First-principles data

The etch step COF2(g) → COF (on 1 Cu and 1 O) + F (on 2 Cu), with the surface's Cu-Cu formed, and Cu-Cu, Cu-Cu, Cu-O and Cu-O parted (COF2 breaking its C-F bond) on clean Cu2O(111) (simulation cell with a 1.24 nm² cross-section parallel to the surface) was studied in r²SCAN+rVV10 (remark: not checked against measurements; the adsorbed state is a chemically bound adduct; the path starts from an adduct; the reference surface relaxed to a lower form; the surface is metastable, as it has a lower form), where its initial-state adsorption energy E_ads (negative values indicate binding) equals -0.86 eV.

The reaction Ga(CH3)3(g) → Ga(CH3)2* + CH3* (dissociative adsorption; Ga(CH3)2 goes to the As atom and CH3 to the In atom) at a threefold atom at the trench's edge and the dimer atom that it bears (bare In and bare As) on clean InAs(001)-β2(2×4) (2.96 nm² cell) was studied in rev-vdW-DF2//r²SCAN+rVV10 (remark: not checked against measurements), where its binding energy before reaction (negative if bound) equals -0.56 eV and its reaction energy from separated reactants to product equals -0.92 eV.

The etch step NF3(g) → 2 F (each on 1 Hf) + NF (on 1 O), with the surface's Hf-O parted (NF3 breaking its N-F bond) on pristine amorphous HfO2 surface (simulation cell with a 1.19 nm² cross-section parallel to the surface) was studied in RPBE//r²SCAN+rVV10 (remark: not checked against measurements; one patch of a glass that a learned potential made), where its initial-state adsorption energy E_ads (negative values indicate binding) equals 0.15 eV and its reaction energy relative to the separated reactants equals -4.00 eV.

Within HSE06-D3(BJ)//r²SCAN+rVV10, the reaction PH2C(CH3)3(g) → PHC(CH3)3* + H* (dissociative adsorption) at the two atoms of one dimer (bare Ge and bare Ge) on 2×1-reconstructed clean Ge(001) (cell cross-section 2.56 nm² parallel to the surface) (remark: not checked against measurements) is found to have a binding energy before reaction (negative if bound) of -1.69 eV and a reaction energy from separated reactants to product of -1.84 eV.

Within HSE06-D3(BJ)//r²SCAN+rVV10, the reaction O-H* + Ti(NMe2)4 → O-Ti(NMe2)3* + HNMe2 (first ligand exchange) on GaAs(110) fully covered by OH on the top Ga sites and H on the top As sites, one per site (cell cross-section 1.35 nm² parallel to the surface) (remark: not checked against measurements) is found to have a binding energy before reaction (negative if bound) of -1.06 eV, an energy of the separated products relative to the separated reactants of -1.41 eV, an energy of the separated products relative to the separated reactants, at the best site found of -1.79 eV, a reaction energy to the adsorbed product state, referenced to the separated reactants, before desorption of -1.50 eV and a desorption energy E_des (gaseous product) of 0.09 eV.

The etch step (*O)SiF3 + Cl(g) → *O• + SiClF3(g) (Cl• breaking the last Si-O back bond, from the Si side; once the site has reacted with 1 HF) on (0001) surface of α-quartz SiO2 with 9.7 F per nm² (simulation cell with a 1.44 nm² cross-section parallel to the surface) was studied in HSE06-D3(BJ)//r²SCAN+rVV10 with a ωB97M-V cluster correction (remark: not checked against measurements; without the halogen atom's spin-orbit coupling), where its initial-state adsorption energy E_ads (negative values indicate binding) equals -0.15 eV, its ΔE (separated reactants → separated products) equals 1.47 eV and its reaction energy to the adsorbed products, referenced to the separated reactants, excluding desorption equals 1.04 eV.

Within r²SCAN+rVV10, the reaction H2S(g) → SH* + H* (dissociative adsorption) at neighbouring atoms of two dimers in one row (bare Si and bare Si) on otherwise H-covered Si(001)-2×1 (2.36 nm² cell) (remark: not checked against measurements) is found to have a binding energy before reaction (negative if bound) of -0.20 eV and a reaction energy from separated reactants to product of -2.85 eV.

Within r²SCAN+rVV10, the etch step (*Ge)2(*GeH)SiH + HCl(g) → (*Ge)(*GeH)SiHCl + *GeH (HCl breaking the Si-Ge back bond) on (2×1)-reconstructed Si0.5Ge0.5(100) surface with each dimer atom terminated by one hydrogen atom (reacting Si: initial d(Si-H) = 1.49 Å, d(Si-Ge) = 2.38, 2.39, 2.45 Å, 2.38 Å bond broken, 1.22 nm² supercell) (remark: not checked against measurements; one random arrangement of the alloy) is found to have a binding energy of the reactant to the surface (negative if bound) of -0.20 eV, a product energy relative to the separated reactants of -0.04 eV and a reaction energy E_rxn of product formation at the best site located, referenced to infinitely separated reactants of -0.20 eV.

Within RPBE//r²SCAN+rVV10, the ligand transfer F* + BCl3 → Cl* + BFCl2, which hands Cl to a top Hf atom (originally bonded to 6 F; already with 1 Cl in place of as many F) on HfF4(100) (1.52 nm² cell) (remark: not checked against measurements) is found to have an initial-state adsorption energy E_ads (negative values indicate binding) of 0.81 eV, a ΔE (separated reactants → separated products) of 0.40 eV, a reaction energy to the adsorbed products, referenced to the separated reactants, excluding desorption of 0.88 eV and a desorption energy of the product molecule of -0.48 eV.

The reaction N-Zr(NEtMe)3* + N2H4 → N-Zr(NEtMe)2(NHNH2)* + HNEtMe (co-reactant's ligand exchange; following N-H* + Zr(NEtMe)4 → N-Zr(NEtMe)3* + HNEtMe; the grafted Zr is bonded to one NH and one NH2 of the surface) on β-Si3N4(0001) functionalized with 6.0 NH2 and 6.0 NH per square nanometer (calculated in a cell of 1.50 square nanometers) was studied in r²SCAN+rVV10 (remark: not checked against measurements; includes a rearrangement of the surface), where its initial-state adsorption energy ΔE_ads (negative if energetically favourable) equals -0.86 eV.

Within r²SCAN+rVV10, the reaction Si2Cl6 → SiCl3* + SiCl3* (dissociative adsorption; SiCl3 = trichlorosilyl) on (110)-oriented Mo surface carrying 50% of a monolayer of O in threefold hollows with 2×1 ordering (cell cross-section 1.12 nm² parallel to the surface) (remark: not checked against measurements) is found to have a binding energy before reaction (negative if bound) of -0.77 eV and an E_rxn at the most stable site found (product vs. separated reactants) of -2.40 eV.

Within HSE06-D3(BJ)//r²SCAN+rVV10, the reaction Ga(CH3)3(g) → Ga(CH3)2* + CH3* (dissociative adsorption; Ga(CH3)2 goes to the N atom and CH3 to the Ga atom) at two bonded surface atoms (bare Ga and bare N) on unpassivated clean Al0.5Ga0.5N(10-10) surface (cell cross-section 1.27 nm² parallel to the surface) (remark: not checked against measurements; one random arrangement of the alloy) is found to have a binding energy before reaction (negative if bound) of -2.19 eV and a reaction energy from separated reactants to product of -2.87 eV.

Within r²SCAN+rVV10, the reaction SiH2(NEt2)2 → SiH2(NEt2)* + NEt2* (dissociative adsorption) on clean w-ZnO(10-10) (cell cross-section 1.34 nm² parallel to the surface) (remark: not checked against measurements) is found to have a binding energy before reaction (negative if bound) of -3.13 eV, a reaction energy from separated reactants to product of -2.05 eV and an E_rxn at the most stable site found (product vs. separated reactants) of -2.31 eV.

The reaction N2H4(g) → N2H3* + H* (dissociative adsorption; N2H3 goes to the In atom and H to the N atom) at two bonded surface atoms (bare In and bare N) on clean InN(10-10) (1.61 nm² cell) was studied in RPBE//r²SCAN+rVV10 (remark: not checked against measurements), where its binding energy before reaction (negative if bound) equals -1.03 eV and its reaction energy from separated reactants to product equals -1.93 eV.

The reaction O-H* + TiCl4 → O-TiCl3* + HCl (first ligand exchange) on chlorinated α-Al2O3(0001) with surface densities of 5.1 nm⁻² terminal Cl and 5.1 nm⁻² bridging OH (calculated in a cell of 1.37 square nanometers) was studied in RPBE//r²SCAN+rVV10 (remark: not checked against measurements), where its initial-state adsorption energy ΔE_ads (negative if energetically favourable) equals 0.12 eV, its reaction energy with reactants and products at infinite separation equals 3.03 eV, its E(separated products) − E(separated reactants) at the best site found equals 3.24 eV, its ΔE_rxn from separated reactants to products still adsorbed on the surface equals 3.07 eV and its desorption energy of the gaseous byproduct equals -0.04 eV.

The etch step H(g) → H (on its neighbour C), with the surface's C-C parted (the first reaction of H• near the C-C back bond of (*C)2(*CF)CF) on diamond(100)-(2×1), with one F on each dimer atom (1.01 nm² cell) was studied in ωB97M-V//r²SCAN+rVV10 with a CCSD(T) cluster correction (remark: not checked against measurements), where its initial-state adsorption energy E_ads (negative values indicate binding) equals 0.00 eV and its reaction energy relative to the separated reactants equals 0.74 eV.

Within r²SCAN+rVV10, the etch step HCl(g) → Cl (on 1 Zr) + H (on 1 O) (HCl splitting its H-Cl bond, starting over Zr and O) on fluorinated monoclinic ZrO2(001), with 7.5 bridging F per nm² (1.07 nm² cell) (remark: not checked against measurements) is found to have a binding energy of the reactant to the surface (negative if bound) of -0.27 eV and a product energy relative to the separated reactants of -1.30 eV.

The ligand transfer F* + WCl6 → Cl* + WFCl5, which hands Cl to a top Li atom (originally bonded to 5 F) on LiF(100) (1.18 nm² cell) was studied in r²SCAN+rVV10 (remark: not checked against measurements), where its initial-state adsorption energy E_ads (negative values indicate binding) equals -0.45 eV, its ΔE (separated reactants → separated products) equals 0.03 eV, its reaction energy to the adsorbed products, referenced to the separated reactants, excluding desorption equals -0.50 eV and its desorption energy of the product molecule equals 0.53 eV.

The reaction Al(CH3)3(g) → Al(CH3)2* + CH3* (dissociative adsorption; Al(CH3)2 goes to the C atom and CH3 to the Si atom) at an atom of a step's edge and a top atom bonded to it (bare C and bare Si) on stepped (0001) surface of 4H-SiC (bilayer step height), all other surface sites capped by H (cell cross-section 2.62 nm² parallel to the surface) was studied in HSE06-D3(BJ)//r²SCAN+rVV10 (remark: not checked against measurements), where its binding energy before reaction (negative if bound) equals -0.61 eV.

The ligand transfer F* + SiCl3(CH3) → Cl* + SiFCl2(CH3), which hands Cl to a top Zr atom (originally bonded to 6 F) on ZrF4(100) in the β phase (simulation cell with a 1.54 nm² cross-section parallel to the surface) was studied in rev-vdW-DF2//r²SCAN+rVV10 (remark: not checked against measurements), where its initial-state adsorption energy E_ads (negative values indicate binding) equals -0.49 eV, its ΔE (separated reactants → separated products) equals -0.19 eV, its reaction energy to the adsorbed products, referenced to the separated reactants, excluding desorption equals -0.48 eV and its desorption energy of the product molecule equals 0.29 eV.

The reaction CBr4(g) → CBr3* + Br* (dissociative adsorption; CBr3 goes to the P atom and Br to the Ga atom) at the two atoms of one dimer (bare Ga and bare P) on clean mixed-dimer GaP(001)-(2×4) surface (cell cross-section 2.36 nm² parallel to the surface) was studied in ωB97M-V//r²SCAN+rVV10 (remark: not checked against measurements), where its binding energy before reaction (negative if bound) equals -0.51 eV and its reaction energy from separated reactants to product equals -2.74 eV.

The reaction AsH3(g) → AsH2* + H* (dissociative adsorption; AsH2 goes to the Al adatom and H to the N rest atom) at an adatom and the nearest rest atom (bare Al and bare N) on clean AlN(000-1)-(2×2) surface with Al adatoms (cell cross-section 1.00 nm² parallel to the surface) was studied in rev-vdW-DF2//r²SCAN+rVV10 (remark: not checked against measurements), where its binding energy before reaction (negative if bound) equals -0.77 eV and its reaction energy from separated reactants to product equals -2.92 eV.

The ligand transfer F* + SiBr4 → Br* + SiFBr3, which hands Br to a top Sc atom (originally bonded to 5 F) on ScF3(100) at its fivefold site (1.62 nm² cell) was studied in r²SCAN+rVV10 (remark: not checked against measurements), where its initial-state adsorption energy E_ads (negative values indicate binding) equals -0.75 eV, its ΔE (separated reactants → separated products) equals -0.58 eV, its reaction energy to the adsorbed products, referenced to the separated reactants, excluding desorption equals -0.99 eV and its desorption energy of the product molecule equals 0.41 eV.

The reaction O-SnI3* + H2O → O-SnI2(OH)* + HI (co-reactant's ligand exchange; following O-H* + SnI4 → O-SnI3* + HI; the grafted Sn is bonded to one O and two OH of the surface) on (010)-oriented β-Ga2O3 with a hydroxylated surface, 5.8 terminal and 5.8 bridge-bonded OH per nm² (cell cross-section 1.37 nm² parallel to the surface) was studied in rev-vdW-DF2//r²SCAN+rVV10 (remark: not checked against measurements), where its binding energy before reaction (negative if bound) equals -0.81 eV, its energy of the separated products relative to the separated reactants equals 0.64 eV and its energy of the separated products relative to the separated reactants, at the best site found equals 0.45 eV.